Calculated properties

[PBEsol+D3(BJ)] trigonal B3P2As [P3m1], neutral missing phosphorus atom (site 1 of 2), 24-atom cell, from the pure elements (remark: doubtful: it includes the strain energy of another functional's geometry): defect formation energy = 5.3 eV
[r²SCAN] tetragonal In2ZnGeN4(100) [I-42m], 4.8 Å film: computed band gap = 0.0 eV
[r²SCAN] orthorhombic PtPd7Ru [Imm2] (remark: doubtful: the cells may be in different spin or electronic states, so their differences needn't come from the stated change): volume = 15 Å³ per atom
[r2SCAN+SOC] tetragonal Zn4Zr5Mg [P4/mmm]: density of states within about 0.2 eV of the Fermi level = 0.366 states/eV per atom